DFT results

Formula	Space group	System	Functional	Remark	Isotropic ²⁹Si hyperfine coupling a [MHz]	Axial ²⁹Si hyperfine coupling b (A∥ = a + 2b) [MHz]
4H-SiC	P63mc	Ga on Si's site next to interstitial O, 4H polytype, charge 0, spin 1/2, on the quasi-cubic site of Si, about Cs symmetry, nucleus: Si with 1 O at 1.65 Å and 3 C at 1.84 to 1.85 Å, 2.63 Å from the atom with the most spin	PBEsol on HSE06 geometries	the isotropic part lacks core polarization	-62.1	-3.91